Relaxed structures from a DFT study of the step AsH3(g) → AsH2* + H* (at the two atoms of one dimer (bare Si and bare Si)) on clean Si0.25Ge0.75(001)-2×1

They can include metastable forms, forms that only their symmetry keeps from distorting, and reference structures, such as a clean host or a free molecule. Many lattices were held, and may come from another functional. Learned potentials proposed many of the starting structures, and made any amorphous part.

A slab (1 As, 83 Ge, 35 H and 29 Si atoms), relaxed in r2SCAN+rVV10 with the first 64 atoms held:
148
Lattice="15.8444 0 0 0 15.8444 0 0 0 22" pbc="T T F"
H 1.981 0.81 4.75
H 5.942 0.81 4.75
H 9.903 0.81 4.75
H 13.864 0.81 4.75
H 1.981 3.152 4.75
H 5.942 3.152 4.75
H 9.903 3.152 4.75
H 13.864 3.152 4.75
H 1.981 4.771 4.75
H 5.942 4.809 4.782
H 9.903 4.771 4.75
H 13.864 4.771 4.75
H 1.981 7.113 4.75
H 5.942 7.075 4.782
H 9.903 7.113 4.75
H 13.864 7.113 4.75
H 1.981 8.732 4.75
H 5.942 8.732 4.75
H 9.903 8.732 4.75
H 13.864 8.77 4.782
H 13.864 11.036 4.782
H 1.981 11.074 4.75
H 5.942 11.074 4.75
H 9.903 11.074 4.75
H 1.981 12.731 4.782
H 5.942 12.731 4.782
H 9.903 12.693 4.75
H 13.864 12.693 4.75
H 1.981 14.997 4.782
H 5.942 14.997 4.782
H 9.903 15.035 4.75
H 13.864 15.035 4.75
Ge 1.981 1.981 5.75
Ge 5.942 1.981 5.75
Ge 9.903 1.981 5.75
Ge 13.864 1.981 5.75
Ge 1.981 5.942 5.75
Si 5.942 5.942 5.75
Ge 9.903 5.942 5.75
Ge 13.864 5.942 5.75
Ge 1.981 9.903 5.75
Ge 5.942 9.903 5.75
Ge 9.903 9.903 5.75
Si 13.864 9.903 5.75
Si 1.981 13.864 5.75
Si 5.942 13.864 5.75
Ge 9.903 13.864 5.75
Ge 13.864 13.864 5.75
Ge 0 1.981 7.151
Ge 3.961 1.981 7.151
Si 7.922 1.981 7.151
Ge 11.883 1.981 7.151
Ge 0 5.942 7.151
Si 3.961 5.942 7.151
Ge 7.922 5.942 7.151
Ge 11.883 5.942 7.151
Ge 0 9.903 7.151
Ge 3.961 9.903 7.151
Ge 7.922 9.903 7.151
Si 11.883 9.903 7.151
Ge 0 13.864 7.151
Ge 3.961 13.864 7.151
Si 7.922 13.864 7.151
Ge 11.883 13.864 7.151
Si 7.905 0.003 8.467
Ge 7.853 3.934 8.546
Ge 3.982 3.996 8.542
Ge 11.943 7.945 8.536
Ge 7.883 11.911 8.546
Si 11.907 11.856 8.49
Si 15.823 11.882 8.531
Ge 3.987 0.001 8.573
Ge 11.972 0.002 8.579
Si 15.826 0.004 8.551
Ge 11.895 3.957 8.577
Ge 15.769 3.962 8.564
Ge 0.023 7.922 8.583
Ge 3.992 7.894 8.552
Ge 7.905 7.919 8.566
Ge 3.946 11.881 8.577
Si 1.918 11.854 9.843
Si 1.96 15.831 9.824
Ge 9.886 15.798 9.826
Ge 9.858 3.943 9.892
Ge 1.948 3.985 9.867
Ge 9.938 7.946 9.887
Si 2.022 7.968 9.889
Ge 9.937 11.874 9.854
Ge 6.008 0.001 10.009
Si 13.935 0.028 10.02
Ge 13.892 7.918 10.047
Ge 13.845 11.892 9.953
Ge 13.832 3.926 10.093
Ge 5.915 3.972 10.076
Ge 5.956 7.917 10.059
Ge 5.921 11.896 10.055
Ge 1.976 1.945 11.204
Si 1.981 9.926 11.176
Si 9.885 9.915 11.211
Ge 1.985 13.85 11.179
Si 9.876 13.85 11.199
Ge 9.872 1.926 11.264
Ge 9.882 5.938 11.26
Ge 1.979 5.997 11.263
Ge 13.86 13.893 11.431
Si 13.864 1.927 11.464
Ge 5.905 1.968 11.514
Ge 13.916 5.94 11.536
Ge 5.962 9.91 11.506
Ge 13.876 9.927 11.468
Ge 5.963 13.882 11.521
Ge 5.981 5.954 11.554
Si 8.075 13.78 12.741
Ge 11.751 14.034 12.746
Ge 11.826 1.829 12.804
Si 3.825 1.851 12.771
Ge 0.046 2.091 12.792
Ge 11.815 6.001 12.836
Ge 3.835 9.824 12.76
Ge 11.759 9.859 12.752
Ge 0.136 9.969 12.769
Ge 8.08 9.983 12.787
Ge 0.078 13.71 12.806
Si 3.862 14.04 12.755
Ge 7.962 2.07 12.911
Si 0.113 5.83 12.853
Ge 8.066 5.902 12.892
Ge 3.893 6.082 12.879
Si 0.993 7.868 13.517
Si 8.917 15.831 13.535
Ge 2.975 3.942 13.601
Ge 10.804 11.95 13.577
Ge 2.986 11.967 13.566
Ge 0.985 15.831 13.6
Ge 10.882 3.913 13.658
Si 11.045 7.948 14.025
Si 8.646 7.968 14.014
Si 8.512 11.939 14.216
Ge 3.389 0.012 14.358
Ge 0.58 3.965 14.407
Ge 3.27 7.984 14.423
Ge 0.614 11.844 14.429
Ge 11.218 15.833 14.421
Ge 8.508 3.974 14.496
H 11.603 7.989 15.407
H 6.458 8.093 15.845
As 7.909 7.908 16.278
H 8.1 9.413 16.43

A slab (1 As, 83 Ge, 35 H and 29 Si atoms), relaxed in rev-vdW-DF2 with the first 64 atoms held:
148
Lattice="15.8444 0 0 0 15.8444 0 0 0 22" pbc="T T F"
H 1.981 0.81 4.75
H 5.942 0.81 4.75
H 9.903 0.81 4.75
H 13.864 0.81 4.75
H 1.981 3.152 4.75
H 5.942 3.152 4.75
H 9.903 3.152 4.75
H 13.864 3.152 4.75
H 1.981 4.771 4.75
H 5.942 4.809 4.782
H 9.903 4.771 4.75
H 13.864 4.771 4.75
H 1.981 7.113 4.75
H 5.942 7.075 4.782
H 9.903 7.113 4.75
H 13.864 7.113 4.75
H 1.981 8.732 4.75
H 5.942 8.732 4.75
H 9.903 8.732 4.75
H 13.864 8.77 4.782
H 13.864 11.036 4.782
H 1.981 11.074 4.75
H 5.942 11.074 4.75
H 9.903 11.074 4.75
H 1.981 12.731 4.782
H 5.942 12.731 4.782
H 9.903 12.693 4.75
H 13.864 12.693 4.75
H 1.981 14.997 4.782
H 5.942 14.997 4.782
H 9.903 15.035 4.75
H 13.864 15.035 4.75
Ge 1.981 1.981 5.75
Ge 5.942 1.981 5.75
Ge 9.903 1.981 5.75
Ge 13.864 1.981 5.75
Ge 1.981 5.942 5.75
Si 5.942 5.942 5.75
Ge 9.903 5.942 5.75
Ge 13.864 5.942 5.75
Ge 1.981 9.903 5.75
Ge 5.942 9.903 5.75
Ge 9.903 9.903 5.75
Si 13.864 9.903 5.75
Si 1.981 13.864 5.75
Si 5.942 13.864 5.75
Ge 9.903 13.864 5.75
Ge 13.864 13.864 5.75
Ge 0 1.981 7.151
Ge 3.961 1.981 7.151
Si 7.922 1.981 7.151
Ge 11.883 1.981 7.151
Ge 0 5.942 7.151
Si 3.961 5.942 7.151
Ge 7.922 5.942 7.151
Ge 11.883 5.942 7.151
Ge 0 9.903 7.151
Ge 3.961 9.903 7.151
Ge 7.922 9.903 7.151
Si 11.883 9.903 7.151
Ge 0 13.864 7.151
Ge 3.961 13.864 7.151
Si 7.922 13.864 7.151
Ge 11.883 13.864 7.151
Si 7.904 0.003 8.473
Si 11.91 11.848 8.503
Ge 3.981 0.001 8.618
Ge 11.974 0.001 8.627
Si 15.826 0.004 8.578
Ge 7.846 3.928 8.584
Ge 3.981 4.002 8.574
Ge 11.888 3.955 8.618
Ge 15.762 3.962 8.61
Ge 0.035 7.921 8.622
Ge 3.987 7.886 8.591
Ge 7.911 7.918 8.609
Ge 11.944 7.95 8.572
Ge 3.939 11.881 8.613
Ge 7.889 11.918 8.584
Si 15.835 11.882 8.562
Ge 1.95 3.984 9.948
Si 1.916 11.849 9.91
Ge 9.958 11.868 9.917
Si 1.94 15.828 9.884
Ge 9.863 15.787 9.889
Ge 9.851 3.932 9.976
Ge 9.943 7.947 9.977
Si 2.023 7.972 9.97
Ge 13.845 11.89 9.985
Si 13.951 0.031 10.068
Ge 5.905 3.975 10.147
Ge 5.957 7.917 10.125
Ge 13.899 7.918 10.108
Ge 5.918 11.9 10.116
Ge 6.025 15.842 10.058
Ge 13.822 3.918 10.169
Ge 1.967 1.928 11.311
Si 1.985 9.93 11.265
Si 9.894 9.924 11.319
Ge 1.981 13.85 11.274
Si 9.866 13.841 11.29
Ge 9.857 1.906 11.388
Ge 9.896 5.928 11.388
Ge 1.987 6.004 11.385
Si 13.863 1.907 11.54
Ge 13.883 9.937 11.548
Ge 13.86 13.892 11.494
Ge 5.896 1.96 11.604
Ge 13.933 5.942 11.634
Ge 5.969 9.914 11.6
Ge 5.967 13.886 11.614
Ge 5.989 5.958 11.661
Si 3.824 1.827 12.893
Ge 11.842 1.796 12.928
Ge 0.018 2.103 12.922
Ge 3.835 9.81 12.881
Ge 11.771 9.869 12.883
Ge 0.145 9.975 12.885
Ge 8.087 10.017 12.919
Ge 0.062 13.678 12.932
Si 8.079 13.767 12.853
Si 3.865 14.073 12.866
Ge 11.751 14.072 12.85
Si 0.112 5.814 12.994
Ge 8.067 5.89 13.049
Ge 11.844 6.008 12.995
Ge 3.911 6.11 13.04
Ge 7.932 2.081 13.073
Ge 2.964 3.937 13.742
Si 1.001 7.855 13.655
Ge 2.975 11.985 13.697
Ge 10.775 11.975 13.723
Ge 0.988 15.824 13.746
Si 8.92 15.825 13.669
Ge 10.883 3.901 13.821
Si 8.639 7.985 14.161
Si 11.044 7.963 14.186
Si 8.451 11.968 14.424
Ge 3.432 0.01 14.558
Ge 0.536 3.962 14.611
Ge 3.283 8.008 14.645
Ge 0.582 11.829 14.632
Ge 11.238 15.825 14.633
Ge 8.476 3.975 14.73
H 11.615 8.018 15.578
H 6.398 8.113 15.951
As 7.852 7.944 16.434
H 8.021 9.469 16.564

A slab (1 As, 83 Ge, 35 H and 29 Si atoms), relaxed in PBEsol with the first 64 atoms held:
148
Lattice="15.8444 0 0 0 15.8444 0 0 0 22" pbc="T T F"
H 1.981 0.81 4.75
H 5.942 0.81 4.75
H 9.903 0.81 4.75
H 13.864 0.81 4.75
H 1.981 3.152 4.75
H 5.942 3.152 4.75
H 9.903 3.152 4.75
H 13.864 3.152 4.75
H 1.981 4.771 4.75
H 5.942 4.809 4.782
H 9.903 4.771 4.75
H 13.864 4.771 4.75
H 1.981 7.113 4.75
H 5.942 7.075 4.782
H 9.903 7.113 4.75
H 13.864 7.113 4.75
H 1.981 8.732 4.75
H 5.942 8.732 4.75
H 9.903 8.732 4.75
H 13.864 8.77 4.782
H 13.864 11.036 4.782
H 1.981 11.074 4.75
H 5.942 11.074 4.75
H 9.903 11.074 4.75
H 1.981 12.731 4.782
H 5.942 12.731 4.782
H 9.903 12.693 4.75
H 13.864 12.693 4.75
H 1.981 14.997 4.782
H 5.942 14.997 4.782
H 9.903 15.035 4.75
H 13.864 15.035 4.75
Ge 1.981 1.981 5.75
Ge 5.942 1.981 5.75
Ge 9.903 1.981 5.75
Ge 13.864 1.981 5.75
Ge 1.981 5.942 5.75
Si 5.942 5.942 5.75
Ge 9.903 5.942 5.75
Ge 13.864 5.942 5.75
Ge 1.981 9.903 5.75
Ge 5.942 9.903 5.75
Ge 9.903 9.903 5.75
Si 13.864 9.903 5.75
Si 1.981 13.864 5.75
Si 5.942 13.864 5.75
Ge 9.903 13.864 5.75
Ge 13.864 13.864 5.75
Ge 0 1.981 7.151
Ge 3.961 1.981 7.151
Si 7.922 1.981 7.151
Ge 11.883 1.981 7.151
Ge 0 5.942 7.151
Si 3.961 5.942 7.151
Ge 7.922 5.942 7.151
Ge 11.883 5.942 7.151
Ge 0 9.903 7.151
Ge 3.961 9.903 7.151
Ge 7.922 9.903 7.151
Si 11.883 9.903 7.151
Ge 0 13.864 7.151
Ge 3.961 13.864 7.151
Si 7.922 13.864 7.151
Ge 11.883 13.864 7.151
Si 7.903 0.003 8.464
Ge 11.944 7.946 8.546
Si 11.909 11.853 8.49
Si 15.825 11.882 8.537
Ge 3.99 0.001 8.588
Ge 11.974 0.001 8.595
Si 15.826 0.004 8.553
Ge 7.845 3.931 8.557
Ge 3.981 3.998 8.552
Ge 11.889 3.957 8.59
Ge 15.761 3.961 8.578
Ge 0.03 7.921 8.594
Ge 3.993 7.89 8.563
Ge 7.907 7.919 8.579
Ge 3.944 11.882 8.585
Ge 7.885 11.914 8.558
Si 1.953 15.829 9.833
Ge 9.876 15.79 9.841
Ge 9.85 3.936 9.919
Ge 1.945 3.984 9.89
Ge 9.939 7.945 9.915
Si 2.024 7.971 9.912
Si 1.918 11.851 9.857
Ge 9.945 11.87 9.87
Ge 6.018 0 10.024
Si 13.944 0.027 10.029
Ge 13.844 11.889 9.957
Ge 13.825 3.921 10.116
Ge 5.907 3.972 10.099
Ge 5.957 7.915 10.078
Ge 13.897 7.914 10.063
Ge 5.919 11.9 10.071
Ge 1.97 1.935 11.232
Si 1.981 9.928 11.199
Si 9.89 9.919 11.245
Ge 1.982 13.85 11.199
Si 9.867 13.844 11.225
Ge 9.864 1.914 11.304
Ge 9.886 5.933 11.304
Ge 1.978 6.001 11.3
Ge 13.861 13.89 11.441
Si 13.866 1.915 11.48
Ge 5.901 1.964 11.54
Ge 5.965 9.913 11.528
Ge 13.88 9.928 11.484
Ge 5.962 13.886 11.549
Ge 13.926 5.938 11.564
Ge 5.984 5.954 11.587
Si 3.82 1.833 12.801
Ge 11.834 1.804 12.831
Ge 0.037 2.094 12.826
Ge 3.834 9.819 12.785
Ge 11.767 9.864 12.785
Ge 0.14 9.968 12.795
Ge 8.083 10.008 12.822
Ge 0.075 13.679 12.835
Si 8.074 13.766 12.772
Si 3.857 14.072 12.778
Ge 11.751 14.064 12.765
Si 0.114 5.807 12.898
Ge 8.066 5.894 12.946
Ge 11.828 6.006 12.882
Ge 3.895 6.102 12.922
Ge 7.951 2.08 12.964
Si 1.02 7.853 13.516
Si 8.94 15.831 13.532
Ge 2.956 3.943 13.608
Ge 2.965 11.983 13.563
Ge 10.778 11.968 13.576
Ge 1 15.818 13.606
Ge 10.869 3.903 13.669
Si 8.637 7.982 14.05
Si 11.032 7.956 14.059
Si 8.493 11.949 14.289
Ge 3.392 0.014 14.422
Ge 0.572 3.952 14.467
Ge 3.277 8 14.484
Ge 0.612 11.828 14.483
Ge 11.222 15.831 14.485
Ge 8.511 3.974 14.567
H 11.597 8.004 15.454
H 6.458 8.097 15.888
As 7.924 7.97 16.328
H 8.062 9.499 16.396
